With r²SCAN+U+rVV10, we obtain for K4W2OCl10 (space group I4/mmm) a net magnetization of 0.00 μ_B/atom.

Calculations on MoCrSi (space group Pnma) with r2SCAN meta-GGA yield a volume of 13.7 A^3/atom.

Calculations on CaZr$_{5}$C$_{3}$ (space group P2$_{1}$/m) with r2SCAN meta-GGA (remark: the magnetic order is undecided) yield a magnitude of the spin polarisation of the Fermi-level density of states of 2 %.

With r2SCAN meta-GGA, we obtain for TaFe$_{3}$(001) surface (space group Cmcm) a WF of 4.86 eV.

With r2SCAN meta-GGA, we obtain for Mn4Co8Si3B (space group Pm-3m) a G-modulus of 121 GPa and a modulus of elasticity of 312 GPa.

Calculations on Ti5AlSb2 (space group I4/mcm) with r2SCAN meta-GGA yield a density ρ of 5.95 g/cm3, an E$_{compound}$ − E$_{competing}$ phases of -33 meV/atom, a cohesion energy of 4.58 eV per atom and a DOS(E$_{F}$) of 0.69 per eV per atom.

Calculations on Sc$_{2}$SnTe$_{5}$ (space group C2/m) with r²SCAN+rVV10 yield a heat of formation of -0.92 eV per atom.

With r²SCAN+rVV10, we obtain for NpPd2Sb (space group P4/mmm) a heat of formation of -0.52 eV per atom.

Calculations on Co2NiPt (space group P4/mmm) (u: 7.3, double counting: fixed, bands: r2scan, kelvin: 600) with r²SCAN+DMFT at 600 K with U = 7.3 eV and a fixed double counting yield a proportion of states on the magnetic ions at the poorer edge of the DMFT band gap, defined as 0 if the gap is absent or set by a broad band of 0.00 %.

With HSE06 hybrid DFT, we obtain for Cs$_{4}$NaPbNS$_{3}$ (space group P1) a calculated minimum direct energy gap of 1.47 eV and a density ρ of 3.92 g/cm3.

Calculations on LuMn$_{4}$C$_{4}$(100) surface (space group I4/m) with r2SCAN meta-GGA yield a WF of 3.09 eV.

With r²SCAN+U+rVV10, we obtain for CoSnF$_{7}$ (space group R$\bar{3}$) a heat of formation of -2.40 eV per atom.

With r²SCAN+rVV10, we obtain for GeAs$_{2}$Se$_{5}$ (space group P2$_{1}$/c) a volume of 25.9 A^3/atom.

With r²SCAN+rVV10, we obtain for BiPtO$_{4}$ (space group C2/c) a density ρ of 10.70 g/cm3, an E$_{compound}$ − E$_{competing}$ phases of 89 meV/atom, a cohesion energy of 4.26 eV per atom and a DOS(E$_{F}$) of 0.45 per eV per atom.

Calculations on Au$_{5}$Ge$_{2}$As$_{3}$ (space group I4/mmm) with r²SCAN+rVV10 yield a density ρ of 11.75 g/cm3, an E$_{compound}$ − E$_{competing}$ phases of 200 meV/atom, a cohesion energy of 3.51 eV per atom and a DOS(E$_{F}$) of 0.41 per eV per atom.

With r2SCAN meta-GGA, we obtain for Sr$_{2}$RhSe$_{3}$F (space group C2/m) a net magnetization of 0.00 μ_B/atom.